Computed values

compound & space group & case & theory & remark & lowest principal value of the defect elastic dipole, q = +3, Fermi energy at the valence-band maximum (expansion positive) [eV] & elastic dipole P$_{mid}$ (intermediate eigenvalue, positive for outward expansion of the crystal), charge +3, E$_{F}$ = VBM [eV] & P$_{max}$(q = +3, E$_{F}$ = E$_{VBM}$), largest eigenvalue of the elastic dipole tensor (positive = expansion) [eV] \\
\hline
α-quartz GeO$_{2}$ & P3$_{1}$21 & Ga$_{\mathrm{i}}$, in the lowest form on its migration path & r2SCAN & a rival form or path lies close; not checked against measurements & -0.8 & -0.3 & 3.1 \\